First-principles data

crystal, symmetry, functional, "superconducting gap variation across the Fermi surface (r2SCAN, SOC-corrected where applicable) [%]", "clean-limit London penetration depth (r2SCAN, with any spin-orbit correction) [nm]", coherence length ξ of the defect-free superconductor [nm], "λ⟨ω²⟩ (r2SCAN, with any SOC correction) [meV²]", "Allen-Dynes logarithmic average frequency ω_ln (r2SCAN, any SOC correction included) [meV]"
ScZr4N4 (scandium zirconium nitride), I4/m, r2SCAN, 87, 62, 34, 1258, 34.1